Calculated properties

1. Ruddlesden–Popper FFeO3Sr2, +1% biaxial strain in the (001) plane: PBEsol theoretical bandgap energy 0.00 eV
2. gallium nitride (GaN): PBE ρ_calc 5.909 g/cm3, mean nearest-neighbour (NN) spacing 1.968 angstrom, lattice parameter a 3.219 angstrom, c-axis length 5.244 angstrom, ⟨dNN⟩ (Ga site, 4-fold coordination) 1.970 angstrom [experiment: density = 6.15 g/cm³ (wurtzite), a = 3.19, c = 5.19 Å (wurtzite, 300 K)]
3. Ba2SrTi3O9 (space group Pm), -2.4% biaxial strain in the (001) plane: r2SCAN distance from Ba to its farthest first-shell neighbor 2.980 angstrom, strain component in the direction normal to (001) 3.736 %
4. tetragonal FeMnNi3Pt3 (space group P-4m2), -3% biaxial strain in the (001) plane: r2SCAN mean density of states in a window of roughly ±0.2 eV centred on EF 0.435 states/eV per atom, spin polarisation in the vicinity of the Fermi level -28.77 %, largest single-site spin moment (m_max) 3.881 μB, strain energy Es 24.38 meV atom⁻¹, average in-plane stress (tensile positive) -10.54 GPa
5. monoclinic HfSi4Ti2Zr (space group Pm), +3% uniaxial strain along [001]: LDA mean density of states in a window of roughly ±0.2 eV centred on EF 0.337 states/eV per atom
6. rhombohedral GaInO3 (space group R32), -0.5% biaxial strain in the (11-20) plane: PBE (remark: doubtful) hole eff. mass (directional harmonic avg.) 2.127 m_e
7. BiS3Sc, 2D slab: PBEsol theoretical minimum direct band gap 2.031 eV
8. orthorhombic lead zirconate (PbZrO3) (space group Pnma): PBE theoretical minimum direct band gap 2.663 eV
9. MnS (space group I-4m2), +2% biaxial strain in the (001) plane, other dimensions held: PBE mean nearest-neighbour (NN) spacing 2.409 angstrom, minimum first-shell coordination distance d_min of S 2.409 angstrom, distance from S to its farthest first-shell neighbor 2.409 angstrom
10. cubic tantalum disulfide (TaS2) (space group Pa-3): r2SCAN mean density of states in a window of roughly ±0.4 eV centred on EF 0.788 states/eV per atom
11. orthorhombic GaIn2Sb3 (space group Imm2), -4.5% uniaxial strain along [010], other dimensions held: r2SCAN mean nearest-neighbour (NN) spacing 2.676 angstrom, minimum first-shell coordination distance d_min of In 2.781 angstrom, distance from In to its farthest first-shell neighbor 2.793 angstrom
12. tetragonal O2SnSr (space group P4mm): HSEsol theoretical bandgap energy 1.66 eV
13. trigonal Cd5S7SeZn3 (space group P3m1): PBE electron effective mass 0.12 m_e
14. cubic H3KMn (space group Pm-3m), spins ferromagnetic: PBE largest single-site spin moment (m_max) 3.792 μB
15. tetragonal HfS6SnSr2 (space group P4/mmm), at 2.5 GPa: PBE cell volume per atom 24.4 Å³ per atom
16. orthorhombic HfO6Pb2Zr (space group Pmm2): PBEsol minimum optical phonon frequency ω_min at the Γ point (imaginary modes negative) -56.78 cm-1